crystal	space group	case	method	density of states within about 0.2 eV of the Fermi energy [states/eV per atom]	⟨v_F⟩ [10⁵ m/s]	energy relative to the unstrained structure [meV/atom]	average of the two in-plane principal stresses (tension taken as positive) [GPa]
L12 TiAl3	Pm-3m	+0.75% biaxial strain in the (001) plane	rSCAN	0.556	5.364	1.135	1.734